Simulation summary

PBEsol predicts that a thin film exposing the (110) face of K<sub>2</sub>NiO<sub>2</sub> (ca. 11 Å thick, outermost nickel exchanged for manganese) has an average nearest-neighbor distance ⟨d<sub>NN</sub>⟩ of 2.070 angstrom, a thickness between the outermost atoms of 8.529 angstrom and a substituent–host NN distance in the slab of 1.774 angstrom.
r²SCAN gives Zr₂TiRuN₄ (010) [P2₁/m] (4.8 Å slab) an average nearest-neighbor distance ⟨d<sub>NN</sub>⟩ of 1.985 angstrom, a height difference between the highest and lowest nuclei in the film of 3.433 angstrom and a smallest interatomic separation of 1.830 angstrom.
r²SCAN predicts that HfZrAg(110) surface [I4mm, No. 107] (t<sub>film</sub> = 6.8 Å) has an average nearest-neighbor distance ⟨d<sub>NN</sub>⟩ of 2.910 angstrom, a height difference between the highest and lowest nuclei in the film of 4.484 angstrom and a smallest interatomic separation of 2.875 angstrom.
r²SCAN gives PtCu<sub>5</sub>(001) surface [P2/m, No. 10] (t<sub>film</sub> = 12.5 Å) an average nearest-neighbor distance ⟨d<sub>NN</sub>⟩ of 2.526 angstrom, a height difference between the highest and lowest nuclei in the film of 10.47 angstrom and a smallest interatomic separation of 2.491 angstrom.
r²SCAN predicts that BaFe<sub>2</sub>Se<sub>4</sub>(100) surface [I4/m, No. 87] (t<sub>film</sub> = 3.8 Å) has an average nearest-neighbor distance ⟨d<sub>NN</sub>⟩ of 2.480 angstrom, a height difference between the highest and lowest nuclei in the film of 3.230 angstrom and a smallest interatomic separation of 2.310 angstrom.
HSE06 predicts that Sr<sub>2</sub>MgS<sub>3</sub>(10-10) surface [P-3m1, No. 164] (t<sub>film</sub> = 7.0 Å) has an average nearest-neighbor distance ⟨d<sub>NN</sub>⟩ of 2.623 angstrom, a height difference between the highest and lowest nuclei in the film of 6.090 angstrom and a smallest interatomic separation of 2.382 angstrom.
HSE06 gives AlTiTaO<sub>6</sub>(100) surface [P4<sub>2</sub>nm, No. 102] (t<sub>film</sub> = 4.6 Å) an average nearest-neighbor distance ⟨d<sub>NN</sub>⟩ of 1.810 angstrom, a height difference between the highest and lowest nuclei in the film of 4.327 angstrom and a smallest interatomic separation of 1.745 angstrom.
r²SCAN predicts that BaSrPt(11-20) surface [P3m1, No. 156] (t<sub>film</sub> = 11.0 Å) has an average nearest-neighbor distance ⟨d<sub>NN</sub>⟩ of 2.974 angstrom, a height difference between the highest and lowest nuclei in the film of 9.073 angstrom and a smallest interatomic separation of 2.915 angstrom.
PBEsol predicts that ZrHgS<sub>2</sub>(100) surface [C2/c, No. 15] (t<sub>film</sub> = 9.3 Å) has an average nearest-neighbor distance ⟨d<sub>NN</sub>⟩ of 2.633 angstrom, a height difference between the highest and lowest nuclei in the film of 7.570 angstrom and a smallest interatomic separation of 2.440 angstrom.
HSE06 gives BeZn<sub>2</sub>Te<sub>3</sub>(100) surface [Imm2, No. 44] (t<sub>film</sub> = 4.2 Å) an average nearest-neighbor distance ⟨d<sub>NN</sub>⟩ of 2.437 angstrom, a height difference between the highest and lowest nuclei in the film of 2.507 angstrom and a smallest interatomic separation of 2.346 angstrom.
PBEsol gives a thin film exposing the (001) face of Hf<sub>2</sub>Ta<sub>3</sub> (thickness ≈ 9 Å, indexed as {433} in the underlying cubic cell, Ti substituted for the outermost Hf) an average nearest-neighbor distance ⟨d<sub>NN</sub>⟩ of 2.701 angstrom, a thickness between the outermost atoms of 7.669 angstrom and a substituent–host NN distance in the slab of 2.740 angstrom.
r²SCAN gives ScAg<sub>2</sub>Zn(110) surface [Cmcm, No. 63] (t<sub>film</sub> = 10.2 Å) an average nearest-neighbor distance ⟨d<sub>NN</sub>⟩ of 2.748 angstrom, a height difference between the highest and lowest nuclei in the film of 8.010 angstrom and a smallest interatomic separation of 2.677 angstrom.
r²SCAN predicts that GaAl<sub>2</sub>C(10-10) surface [P6<sub>3</sub>/mmc, No. 194] (t<sub>film</sub> = 7.9 Å) has an average nearest-neighbor distance ⟨d<sub>NN</sub>⟩ of 2.166 angstrom, a height difference between the highest and lowest nuclei in the film of 7.116 angstrom and a smallest interatomic separation of 2.008 angstrom.
PBEsol gives a (101) film of MgSc4Ag (about 13 Å thick, with Y for the outermost Sc) an average nearest-neighbor distance ⟨d<sub>NN</sub>⟩ of 3.056 angstrom, a thickness between the outermost atoms of 11.59 angstrom and a substituent–host NN distance in the slab of 3.117 angstrom.
r²SCAN gives AlB<sub>2</sub>PAs<sub>2</sub>(100) surface [Imm2, No. 44] (t<sub>film</sub> = 7.0 Å) an average nearest-neighbor distance ⟨d<sub>NN</sub>⟩ of 2.043 angstrom, a height difference between the highest and lowest nuclei in the film of 5.724 angstrom and a smallest interatomic separation of 1.920 angstrom.
HSE06 predicts that Cs<sub>2</sub>ScAgF<sub>6</sub>(110) surface [Fm-3m, No. 225] (t<sub>film</sub> = 6.3 Å) has an average nearest-neighbor distance ⟨d<sub>NN</sub>⟩ of 2.228 angstrom, a height difference between the highest and lowest nuclei in the film of 5.443 angstrom and a smallest interatomic separation of 1.947 angstrom.
r²SCAN gives MgGa<sub>2</sub>GeN<sub>4</sub>(100) surface [I-42m, No. 121] (t<sub>film</sub> = 11.4 Å) an average nearest-neighbor distance ⟨d<sub>NN</sub>⟩ of 1.881 angstrom, a height difference between the highest and lowest nuclei in the film of 11.27 angstrom and a smallest interatomic separation of 1.792 angstrom.
r²SCAN predicts that B11 TiAg(101) surface (t<sub>film</sub> = 8.1 Å) has an average nearest-neighbor distance ⟨d<sub>NN</sub>⟩ of 2.800 angstrom, a height difference between the highest and lowest nuclei in the film of 7.496 angstrom and a smallest interatomic separation of 2.713 angstrom.
PBEsol predicts that Ta<sub>6</sub>W<sub>5</sub>Mo(010) surface [Immm, No. 71] (t<sub>film</sub> = 6.8 Å) has an average nearest-neighbor distance ⟨d<sub>NN</sub>⟩ of 2.744 angstrom, a height difference between the highest and lowest nuclei in the film of 4.471 angstrom and a smallest interatomic separation of 2.737 angstrom.
r²SCAN predicts that HfMoN<sub>2</sub>(11-20) surface [P-6m2, No. 187] (t<sub>film</sub> = 8.8 Å) has an average nearest-neighbor distance ⟨d<sub>NN</sub>⟩ of 2.119 angstrom, a height difference between the highest and lowest nuclei in the film of 7.541 angstrom and a smallest interatomic separation of 2.017 angstrom.
r²SCAN gives AuZn(001) surface [P2<sub>1</sub>3, No. 198] (t<sub>film</sub> = 5.0 Å) an average nearest-neighbor distance ⟨d<sub>NN</sub>⟩ of 2.505 angstrom, a height difference between the highest and lowest nuclei in the film of 2.922 angstrom and a smallest interatomic separation of 2.505 angstrom.
PBEsol gives Zr<sub>5</sub>RuFe<sub>4</sub>(110) surface [P4/mmm, No. 123] (t<sub>film</sub> = 4.5 Å) an average nearest-neighbor distance ⟨d<sub>NN</sub>⟩ of 2.484 angstrom, a height difference between the highest and lowest nuclei in the film of 2.450 angstrom and a smallest interatomic separation of 2.452 angstrom.
HSE06+D3 predicts that a sheet of Bi2Te3 [R3m] (3 layers) has an average nearest-neighbor distance ⟨d<sub>NN</sub>⟩ of 3.083 angstrom, a thickness between the outermost atoms of 28.93 angstrom and an average spacing between neighboring layers of 10.69 angstrom.
r²SCAN predicts that BaPt<sub>2</sub>Sb<sub>2</sub>(110) surface [C2/m, No. 12] (t<sub>film</sub> = 19.1 Å) has an average nearest-neighbor distance ⟨d<sub>NN</sub>⟩ of 2.799 angstrom, a height difference between the highest and lowest nuclei in the film of 17.17 angstrom and a smallest interatomic separation of 2.585 angstrom.
r²SCAN gives Rh<sub>2</sub>Sn(001) surface [Pnma, No. 62] (t<sub>film</sub> = 4.0 Å) an average nearest-neighbor distance ⟨d<sub>NN</sub>⟩ of 2.643 angstrom, a height difference between the highest and lowest nuclei in the film of 2.817 angstrom and a smallest interatomic separation of 2.578 angstrom.
r²SCAN predicts that MnAu<sub>6</sub>Ag<sub>2</sub>(100) surface [C2/m, No. 12] (t<sub>film</sub> = 8.6 Å) has an average nearest-neighbor distance ⟨d<sub>NN</sub>⟩ of 2.801 angstrom, a height difference between the highest and lowest nuclei in the film of 7.138 angstrom and a smallest interatomic separation of 2.745 angstrom.
r²SCAN predicts that MnNiSn(110) surface [F-43m, No. 216] (t<sub>film</sub> = 6.1 Å) has an average nearest-neighbor distance ⟨d<sub>NN</sub>⟩ of 2.498 angstrom, a height difference between the highest and lowest nuclei in the film of 4.207 angstrom and a smallest interatomic separation of 2.454 angstrom.
HSE06 predicts that CaZrO<sub>3</sub>(0001) surface [R-3, No. 148] (t<sub>film</sub> = 10.1 Å) has an average nearest-neighbor distance ⟨d<sub>NN</sub>⟩ of 2.094 angstrom, a height difference between the highest and lowest nuclei in the film of 8.582 angstrom and a smallest interatomic separation of 2.033 angstrom.
r²SCAN predicts that Ba<sub>2</sub>Bi(100) surface [I4/mmm, No. 139] (t<sub>film</sub> = 5.2 Å) has an average nearest-neighbor distance ⟨d<sub>NN</sub>⟩ of 3.520 angstrom, a height difference between the highest and lowest nuclei in the film of 5.118 angstrom and a smallest interatomic separation of 3.473 angstrom.
HSE06 predicts that ScAgSe<sub>2</sub>(001) surface [P2<sub>1</sub>2<sub>1</sub>2<sub>1</sub>, No. 19] (t<sub>film</sub> = 6.5 Å) has an average nearest-neighbor distance ⟨d<sub>NN</sub>⟩ of 2.542 angstrom, a height difference between the highest and lowest nuclei in the film of 6.136 angstrom and a smallest interatomic separation of 2.501 angstrom.
r²SCAN predicts that In<sub>5</sub>N<sub>2</sub>As<sub>2</sub>Sb(010) surface [Cm, No. 8] (t<sub>film</sub> = 4.0 Å) has an average nearest-neighbor distance ⟨d<sub>NN</sub>⟩ of 2.303 angstrom, a height difference between the highest and lowest nuclei in the film of 3.879 angstrom and a smallest interatomic separation of 2.066 angstrom.
r²SCAN gives PdNiGe(10-10) surface [P-62m, No. 189] (t<sub>film</sub> = 5.4 Å) an average nearest-neighbor distance ⟨d<sub>NN</sub>⟩ of 2.375 angstrom, a height difference between the highest and lowest nuclei in the film of 3.925 angstrom and a smallest interatomic separation of 2.310 angstrom.